Within ωB97M-V//ωB97X-D3(BJ), gaseous CrO2H(NMe2) (name: (dimethylamido)hydridodioxochromium) is found to have a contribution of nitrogen 2p atomic orbitals to the molecular orbital holding the excess electron in the relaxed anion of 42 %, a contribution of chromium 3d atomic orbitals to the molecular orbital holding the excess electron in the relaxed anion of 29 %, a contribution of oxygen 2p atomic orbitals to the molecular orbital holding the excess electron in the relaxed anion of 14 %, a contribution of hydrogen 1s atomic orbitals to the molecular orbital holding the excess electron in the relaxed anion of 11 % and a r$_{rms}$ (added-electron orbital, anion at its optimized geometry) of 1.7 Å.